## Mo2Br7Cl (Cm)
PBEsol+DMFT results
maximum long-time d-shell magnetic moment in the paramagnetic phase: 0.788 Bohr magnetons
instantaneous d-shell moment (maximum over sites): 1.871 Bohr magnetons
quasi-particle mass in units of the bare band mass: 1.624

## InHgSbSe (No. 160)
WC results
elastic tensor component C44: 14.97 GPa
Poisson's ratio (Hill): 0.340
longitudinal sound velocity vl (polycrystalline): 3.263 km s⁻¹
aggregate shear-wave velocity VS: 1.608 km s⁻¹
θD from elastic constants: 168.8 K

## C4H5IN2O (No. 2), external pressure of 2 GPa
PBE0-1/3 results
calculated Eg^dir: 6.122 eV

## NbZr3N (No. 221)
revTPSS results
ΔHf: -0.72 eV/atom

## RuBi6O12 (R-3)
CHGNet 0.3.0 (machine-learned potential) results
V/N: 15.6 Å3/atom

## NbHf2Te6 (No. 162), P-31m ordering, 33% unlike pairs
PET-OMat-S (machine-learned potential) results
remark: doubtful: it includes the strain energy of another functional's geometry
E − E(P-31m order, 67% unlike pairs): -2.683 meV atom⁻¹

## SnNiCu2 (No. 160), external pressure of 2.5 GPa
optB88-vdW results
calculated bandgap energy: 0.00 eV

## MnS2 (No. 164)
rev-vdW-DF2 results
orbital magnetic moment of the most magnetic element: 0.001 Bohr magnetons